First-principles data

Q: What does DFT (r2SCAN) give for SnSi$_3$O$_8$ (No. 42) (at the lattice parameters of GeSi$_3$O$_8$)?
A: The mean nearest-neighbor separation is 1.600 Å and the average distance from the Sn site to its 4 nearest neighbors is 1.881 Å.

Q: What does DFT (PBEsol) give for InScZnO$_4$ (No. 160) (+1.5% axial strain in the [1$\bar{1}$00] direction)?
A: The direction-averaged hole mass m$_h$ (harmonic mean) is 1.970 m₀, the energy relative to the unstrained structure is 1.092 meV per atom and the σ$_{uniaxial}$ (tensile > 0) is 2.051 GPa.

Q: What does DFT (PBEsol) give for AgAlPt3O8 (R3m) (+1% biaxial strain in the (0001) plane)?
A: The energy relative to the unstrained structure is 2.023 meV per atom and the average in-plane normal stress (+ tensile, − compressive) is 2.971 GPa.

Q: What does rev-vdW-DF2 give for Sn$_2$SSe (No. 38) (ε$_{biax}$ = -1.5% in the (001) plane, all other strains zero)?
A: The mean nearest-neighbor separation is 2.680 Å, the shortest Se nearest-neighbour distance is 2.748 Å and the longest Se bond length in the first coordination shell is 2.924 Å.

Task: estimate the RPBE result for Ta$_2$Mo$_2$Ge$_3$Si$_5$ (No. 38) (remark: doubtful: it includes the strain energy of another functional's geometry).
Answer: formation enthalpy -0.3 eV atom⁻¹

Task: estimate the DFT (PBEsol) result for CaCdC$_2$O$_6$ (No. 148).
Answer: a-axis length 4.987 Å, unit-cell parameter c 16.49 Å, crystal density 3.823 g cm⁻³, mean nearest-neighbor separation 1.500 Å, shortest Ca nearest-neighbour distance 2.342 Å and longest Ca bond length in the first coordination shell 2.342 Å

Task: estimate the DFT (PBEsol) result for Nb$_3$TiO$_8$ (No. 10) (-1.5% axial strain in the [001] direction).
Answer: volume per atom 11 Å^3/atom

Task: estimate the PET-OMAD-S (machine-learned potential) result for W3ZrGeSi7 (I4mm).
Answer: volume per atom 14 Å^3/atom

Task: estimate the DFT (PBE) result for La$_2$LuAl$_3$O$_9$ (No. 65) (P = 7.5 GPa).
Answer: a-axis length 5.272 Å, b lattice parameter 15.78 Å, unit-cell parameter c 3.721 Å, crystal density 7.270 g cm⁻³, mean nearest-neighbor separation 2.004 Å and shortest La nearest-neighbour distance 2.600 Å

Task: estimate the DFT-LDA result for full-Heusler MnCo$_2$Si.
Answer: DOS within ~0.2 eV of E$_F$ 0.345 states/eV per atom, average band velocity magnitude at E$_F$ 4.618 10⁵ m/s, spin polarization near E$_F$ 65.35 % and largest atomic spin magnetic moment 2.752 μB
Experiment gives MnCo2Si (Fm-3m) an ordered moment of 3.6 μB (L21, for Mn).

Task: estimate the WC result for PbRuO$_3$ (No. 221).
Answer: net magnetization 0.3 μ_B/atom

Task: estimate the DFT (PBE) result for CsLiSO (No. 156) (at the lattice parameters of RbLiSO).
Answer: mean nearest-neighbor separation 2.113 Å and average distance from the Cs site to the atoms in its nearest-neighbour shell 3.130 Å